We ran r2SCAN molecular dynamics on the recoil ejection of TiO from the surface of clean TiN(100) after replacing N with 2 O at 5.6 nm⁻² (kick along the outward normal to the group TiO as a whole with ligands that it shared with its neighbours, which has 1 Ti-N, 3 Ti-O and 1 O-Ti bonds to the surface and whose Ti is outermost, 0.71 nm² cell at 0 K, one trajectory after a recoil of 13.4 eV) and found that its potential energy change at 92.98 fs is 9.04 eV and its potential energy change at 124.52 fs is 9.95 eV.
When a free-standing (201) film of 8 cation layers cut from antipolar orthorhombic (Pbca) HfO2 (indexed on a 10.0 × 5.2 × 5.0 Å cell, with 6 H2O taken up on each face per 74 Å² cell) is calculated with r2SCAN+rVV10 (remark: not checked against measurements), the surface relaxation of the metal-layer spacing d_1,2 compared with the bulk crystal (first layer outermost, mean of both surfaces) is -6.0 %, the surface relaxation of the metal-layer spacing d_2,3 compared with the bulk crystal (first layer outermost, mean of both surfaces) is 2.6 %, the surface relaxation of the metal-layer spacing d_3,4 compared with the bulk crystal (first layer outermost, mean of both surfaces) is -0.7 % and the surface relaxation of the metal-layer spacing d_4,5 compared with the bulk crystal (first layer outermost, mean of both surfaces) is 0.7 %.
When a shorted capacitor of wurtzite Al0.67Sc0.33N (0001) on Pt(111) and under Ti(0001) (8 cation planes thick, ordered alloy with zigzag chains of the rarer cation, fcc Pt and hcp Ti strained to fit the film, single domain, polarized toward the top interface, planes counted from the interface that the polarization points away from) is calculated with r2SCAN+rVV10 (remark: not checked against measurements; an electrode reconstructed; an interface reacted), the out-of-plane component of the cation–anion relative polar displacement for cation layer 1 is 0.41 Å, the out-of-plane component of the cation–anion relative polar displacement for cation layer 2 is 0.48 Å, the out-of-plane component of the cation–anion relative polar displacement for cation layer 3 is 0.48 Å, the out-of-plane component of the cation–anion relative polar displacement for cation layer 4 is 0.48 Å, the out-of-plane component of the cation–anion relative polar displacement for cation layer 5 is 0.46 Å and the out-of-plane component of the cation–anion relative polar displacement for cation layer 6 is 0.47 Å.
When the vapor-phase conversion of SnCl2 and SiF4 into SnClF and SiClF3 by exchange of ligands is calculated with ωB97X-D3(BJ), the molar reaction entropy Δ_rS at T = 298 K and p = 1 bar is 18.2 J/(mol K) and the ZPE correction to ΔH_rxn is -1.8 kJ mol⁻¹.
When the vapor-phase conversion of NiCl2 and Al(C2H5)3 into Ni(C2H5)Cl and Al(C2H5)2Cl by exchange of ligands is calculated with ωB97X-D3(BJ), the Ni-C bond length in the first product (bond formed by the reaction) is 1.84 Å, the first-product Mayer bond order for the newly created Ni–C bond is 1.03, the partial atomic charge (Hirshfeld) on Ni in product 1 is 0.14 e, the Al-Cl bond length in the second product (bond formed by the reaction) is 2.11 Å, the Mayer's bond order for the new aluminum-chlorine bond in the second-listed product is 1.14 and the q_Hirshfeld(Al) in product 2 is 0.56 e.
When 2H-WS2 (P63/mmc) with Os on 4.17% of the W sites (7.7×10²⁰ cm⁻³) (bulk layered crystal, periodic array of neutral dopants, at the undoped r2SCAN+rVV10 lattice, site symmetry mm2, no spin-orbit coupling) is calculated with TASK on r2SCAN+rVV10 geometries (remark: not checked against measurements), the ΔE of the fourth-lowest split CBM level relative to the undoped CBM is 0.029 eV, the spectral weight of the fourth-lowest level into which the conduction band edge splits is 20 %, the shift on doping of the fifth-lowest level into which the conduction band edge splits is 0.267 eV and the spectral weight of the fifth-lowest level into which the conduction band edge splits is 10 %.
We ran transition-state theory on RPBE with PBEsol's prefactor on Au/Ta(110), single adatom at a close-packed step (remark: the same calculation in r2SCAN+rVV10 missed its lab check on barriers) and found that its jump rate per path over the step edge to the lower terrace at 25 °C is 1.7e+07 s⁻¹, its jump rate per path over the step edge to the lower terrace at 100 °C is 1.5e+08 s⁻¹, its jump rate per path over the step edge to the lower terrace at 250 °C is 1.8e+09 s⁻¹ and its jump rate per path over the step edge to the lower terrace at 400 °C is 7e+09 s⁻¹.
We ran r2SCAN on a Ce(Al) center in InAl7N8 (Cm) (atomically ordered alloy, substitution at the 2a Wyckoff site, 4 neighbouring N atoms, average site–N distance 1.91 Å) and found that its unpaired electron number in the q = +1 state is 0.0, its unpaired electron number in the q = 0 state is 1 and its Ce local moment for q = 0 (PAW sphere) is 0.94 μ_B.
When V_Ga near the interface of an Al2O3 layer on the As-terminated In0.5Ga0.5As(001) surface (at 2.4 Å into In0.5Ga0.5As off interface 1, the As-terminated In0.5Ga0.5As (001) upper face bordering Al2O3, with bonds to 4 As) is calculated with HSE06 (remark: one site in one model; one charge is only metastable; includes a wider rearrangement of the stack; not converged with the cell's size; this method missed its lab check), the defect transition level (-1/-3) above E_V of In0.5Ga0.5As is 0.77 eV, the E_C − E_t (-1/-3, In0.5Ga0.5As) is -0.25 eV, the (-1/-3) charge transition level above the VBM of amorphous Al2O3 is 4.84 eV and the CTL (-1/-3) depth below the a-Al2O3 CBM is 0.60 eV.
When the elementary step Rh(hfac)* → Rh* + hfac* on the Rh(100) surface (hfac: hexafluoroacetylacetonate) is calculated with RPBE//rev-vdW-DF2 (remark: a bond is so stretched that an adsorbate may be little more than its pieces), the activation energy from the adsorbed reactant is 0.39 eV.
We ran r2SCAN on an O atom (bonded to 2 Ga and 1 Zn; 3.96 Å from the defect) at interstitial H (charge +1; as a hydroxyl; nearest metals Ga at 2.3 Å, Zn at 2.5 Å, Zn at 2.5 Å, Ga at 2.9 Å and Ga at 3.1 Å) in amorphous gallium-zinc oxide (2:1 Ga:Zn) (remark: such values missed their lab check; a learned potential made the glass) and found that its ¹⁷O NMR quadrupolar coupling parameter C_Q is 6.07 MHz and its asymmetry parameter η of the electric field gradient tensor is 0.16.
When a surface Si atom (bonded to 3 Si, and to Mo of the adsorbate; 0.4 Å below the adsorbate-free surface's top heavy atom) beside reacted MoO2Cl2 (split into ClMoO2 (on Si) and Cl (on Si)) on p(2×2) asymmetric-dimer reconstruction of clean Si(100) (θ = 0.85 nm⁻²) is calculated with HSE06 ΔSCF on r2SCAN+rVV10 geometries (remark: its lab check passed, but had no case like this; other products may be lower), the Si 2p3/2 binding energy (referenced to the vacuum level of the adsorbate-free surface, calibrated to one measured line) is 104.04 eV and the XPS chemical shift of Si 2p3/2 from the substrate component is -0.25 eV.
We ran DD-r2SCAN on a nearest-neighbor Se(As)–Si(As) pair in gallium arsenide (most stable geometry for each charge state) and found that its algebraically smallest eigenvalue of P_ij, the elastic dipole tensor, in the 0 charge state (positive if the crystal expands) is 0.9 eV, its intermediate eigenvalue of the elastic dipole tensor in charge state 0 (positive for lattice expansion) is 1.0 eV and its maximum eigenvalue of the elastic dipole tensor P_ij for q = 0 (positive = expansive) is 1.3 eV.
We ran ωB97X-D3(BJ) on the gas-phase silylation reaction IrCl3 + SiHCl3 → Ir(SiCl3)Cl2 + HCl and found that its molar reaction entropy Δ_rS at T = 298 K and p = 1 bar is -27.1 J/(mol K) and its ZPE correction to ΔH_rxn is -5.5 kJ mol⁻¹.
When the gas-phase ion-pair formation e⁻ + Zr(OMe)4(OMe2) → Zr(OMe)3(OMe2)⁺ + OCH3⁻ + e⁻ is calculated with r2SCAN-D4//ωB97X-D3(BJ) (remark: not checked against measurements), the reaction threshold energy from thermochemistry at 0 K is 7.50 eV.
When a single Fe adatom at an A step (with a square microfacet) of Hf(0001) is calculated with PBEsol (remark: the same calculation in r2SCAN+rVV10 missed its lab check on metal adatoms; functionals disagree on its spin), the E_ad at the lower side of the step edge (isolated-atom reference, negative = stable) is -5.810 eV.